First-principles data

compound & system & functional & remark & peak cross-section of the O K-edge absorption (1st of 3 peaks) [Mb] & peak cross-section of the O K-edge absorption (2nd of 3 peaks) [Mb] & peak cross-section of the O K-edge absorption (3rd of 3 peaks) [Mb] \\
\hline
a-InGaZnO4 at a low density of 5.53 g/cm³ & O atom (neighbours Ga at 1.94 Å (which has 5 O), Zn at 2.02 Å (4 O), In at 2.11 Å (5 O), Zn at 2.27 Å (5 O)), pristine structure from quench run 4, 1 eV line broadening, absolute energy scale set by the measured peak of ZnO & r2SCAN with half a core hole & not checked against measurements; a learned potential made the glass & 0.87 & 1.10 & 0.59 \\